Calculated properties

trigonal Al1 C1 N1 Si1 [P3m1], +3% (11-20) biaxial strain / vdW-DF3-opt1 / elastic strain energy 26.69 meV per atom / average in-plane stress (tensile positive) 13.27 GPa
rhombohedral ordered Ge0.375Si0.625 [R3m], +1.6% strain along [0001], no Poisson relaxation / r2SCAN / elastic strain energy 3.139 meV per atom / σ_uniaxial (tensile > 0) 2.950 GPa
orthorhombic Bi1 Ga1 O4 [Cmmm], sheared by +2.25% between the [100] and [001] axes / r2SCAN / elastic strain energy 1.183 meV per atom / stress in shear 1.435 GPa
MoTe2 [P-6m2], +3% biaxial strain in the (0001) plane / r²SCAN+rVV10 / elastic strain energy 20.74 meV per atom / average in-plane stress (tensile positive) 3.835 GPa
orthorhombic ordered Cd0.5Mg0.5S0.5Te0.5 [Pmm2], -2.25% biaxial strain in (100), no Poisson relaxation / r2SCAN / elastic strain energy 10.31 meV per atom / average in-plane stress (tensile positive) -2.660 GPa
cubic ordered Ga0.25Al0.75N [P-43m], -1.5% (111) biaxial strain / r2SCAN / elastic strain energy 8.185 meV per atom / average in-plane stress (tensile positive) -8.098 GPa
tetragonal Ba1 F5 Y1 [P4/mmm], -2.25% (001) biaxial strain / r2SCAN / elastic strain energy 9.622 meV per atom / average in-plane stress (tensile positive) -5.055 GPa
trigonal ordered Hf0.5Ti0.5S2 [P-3m1], +3.6% (0001) biaxial strain / r²SCAN+D3(BJ) / elastic strain energy 27.25 meV per atom / average in-plane stress (tensile positive) 5.699 GPa
tetragonal Fr1 In1 O2 [I-42d], +1% [100] uniaxial strain / PET-MAD-S 1.6 (machine-learned potential) / elastic strain energy 0.464 meV per atom / σ_uniaxial (tensile > 0) 0.653 GPa
MgCdZnS3 [R3m], -1% uniaxial strain along [11-20] / PBEsol / elastic strain energy 0.411 meV per atom / σ_uniaxial (tensile > 0) -0.597 GPa
zinc-blende ZnS [F-43m], -2% uniaxial strain along [001] / Stillinger-Weber (force field) / elastic strain energy 1.335 meV per atom / σ_uniaxial (tensile > 0) -1.083 GPa
beta-cristobalite-type germania [I-42d], +2.4% [001] uniaxial strain / PET-MAD-S 1.6+D3(BJ) (machine-learned potential) / elastic strain energy 0.950 meV per atom / σ_uniaxial (tensile > 0) 0.843 GPa
β-MoB [Cmcm], +1% biaxial strain in the (010) plane, other dimensions held / PET-OMat-S (machine-learned potential) / elastic strain energy 4.320 meV per atom / average in-plane stress (tensile positive) 6.548 GPa
monoclinic Cd2 Pb1 Rb2 Se4 [C2/m], +1% [010] uniaxial strain / PET-OMat-S+D3(BJ) (machine-learned potential) / elastic strain energy 0.395 meV per atom / σ_uniaxial (tensile > 0) 0.411 GPa
cubic copper(I) tetracyanoborate [P-43m], -3% [001] uniaxial strain / optB88-vdW / elastic strain energy 0.434 meV per atom / σ_uniaxial (tensile > 0) -0.291 GPa
GaAl2P3 [I-4m2], +2% biaxial strain in the (001) plane / GFN1-xTB (tight binding) / elastic strain energy 5.301 meV per atom / average in-plane stress (tensile positive) 1.916 GPa
Si [Ia-3], -1% biaxial strain in the (111) plane / HSE06 / elastic strain energy 2.599 meV per atom / average in-plane stress (tensile positive) -2.274 GPa
ZnSnSb2 [I-42d], -3% uniaxial strain along [110] / vdW-DF-C09 / elastic strain energy 6.159 meV per atom / σ_uniaxial (tensile > 0) -2.039 GPa
2H-YCuO2, +0.5% (0001) biaxial strain / AM05 / elastic strain energy 0.455 meV per atom / average in-plane stress (tensile positive) 0.946 GPa
orthorhombic Ba2 F6 Pb1 [Immm], +1.6% biaxial strain in (010), no Poisson relaxation / MS-B86bl / elastic strain energy 2.910 meV per atom / average in-plane stress (tensile positive) 1.887 GPa
trigonal C4 Si3 Ti1 [P3m1], +0.8% [1-100] uniaxial strain / PBEsol / elastic strain energy 0.776 meV per atom / σ_uniaxial (tensile > 0) 2.979 GPa
monoclinic Cd2 Mg1 S1 Se1 Te1 [Cm], +1% (001) biaxial strain / vdW-DF2 / elastic strain energy 0.852 meV per atom / average in-plane stress (tensile positive) 0.489 GPa
tetragonal ordered ZnS0.25Se0.75 [I-42m], -1% [001] uniaxial strain / LDA / elastic strain energy 0.343 meV per atom / σ_uniaxial (tensile > 0) -0.508 GPa
tetragonal Cs2 F4 Sr1 [I4/mmm], -0.5% (001) biaxial strain / r²SCAN+rVV10+SOC / elastic strain energy 0.306 meV per atom / average in-plane stress (tensile positive) -0.422 GPa
rhombohedral ordered In0.5Al0.5P0.25As0.75 [R3m], sheared by +3.38% between the [1-100] and [11-20] axes / PBEsol / elastic strain energy 3.270 meV per atom / stress in shear 1.252 GPa
MgLiCuSnS4 [I-4], +3% biaxial strain in the (001) plane, other dimensions held / r2SCAN / elastic strain energy 13.62 meV per atom / average in-plane stress (tensile positive) 3.202 GPa
PtGe2 [Pnnm], +2% biaxial strain in the (001) plane / PBEsol (remark: doubtful) / elastic strain energy 11.87 meV per atom
GaAl3AsSb3 [R3m], +3% uniaxial strain along [1-100], other dimensions held / r2SCAN / elastic strain energy 8.256 meV per atom / σ_uniaxial (tensile > 0) 3.119 GPa
α-magnesium sesquicarbide, -1.2% (001) biaxial strain / LDA / elastic strain energy 2.244 meV per atom / average in-plane stress (tensile positive) -2.461 GPa
cubic ordered Sn0.5Ge2.5N4 [F-43m], -1.6% (001) biaxial strain / PBEsol / elastic strain energy 5.774 meV per atom / average in-plane stress (tensile positive) -5.598 GPa
Cd4ZnSTe4 [R3m], -1% biaxial strain in the (11-20) plane / LDA / elastic strain energy 1.545 meV per atom / average in-plane stress (tensile positive) -0.809 GPa
weberite-type La3TaO7 [Cmcm], -3% uniaxial strain along [010], other dimensions held / PBEsol / elastic strain energy 7.618 meV per atom / σ_uniaxial (tensile > 0) -5.702 GPa